Computed values

At the revPBE+D3(BJ) level, Mg2CdZnO4 (Pm) (-0.8% biaxial strain in the (001) plane) (remark: doubtful) shows a harmonic mean of the directional hole effective masses of 0.903 m_0.
According to GGA-PBEsol, ZrCoNiSi2 (#119) has a crystal density of 6.619 g cm⁻³, an average nearest-neighbour interatomic distance of 2.365 Å, a unit-cell edge length a of 3.707 Å, a c-axis length of 9.674 Å and a mean distance between the zirconium site and the 16 closest atoms of 2.957 Å.
According to SevenNet-l3i5 (machine-learned potential), HfTiSbP (P-6m2) (P3m1 order with 5% unlike pairs) has a Hill shear modulus of 45.78 GPa, a Young's modulus (Voigt–Reuss–Hill average) of 121.4 GPa, a highest phonon frequency at q = 0 for the cell used in the calculation of 385.5 cm⁻¹ and a configurational energy (P63mc ordering taken as zero) of 1.390 meV/atom.
According to r²SCAN+rVV10, ZrPCl (#156) (+1.2% equibiaxial strain in (0001)) has a strain energy of 2.506 meV/atom and a direction-averaged in-plane stress σip (positive for tension) of 1.466 GPa.